Calculated properties

- Al4NbSc in No. 216: r2SCAN second-order elastic constant C11 269 GPa, second-order elastic constant C12 48.7 GPa, second-order elastic constant C44 99.3 GPa
- AgKCO3 in No. 73: r2SCAN second-order elastic constant C11 61.5 GPa, second-order elastic constant C12 14.1 GPa, second-order elastic constant C13 33.1 GPa, second-order elastic constant C22 60.0 GPa, second-order elastic constant C23 20.5 GPa, second-order elastic constant C33 126 GPa
- MnZr2Ge2 in No. 12: r2SCAN second-order elastic constant C46 -0.4 GPa
- Nb3BiO9 in No. 11: r2SCAN second-order elastic constant C46 -3.3 GPa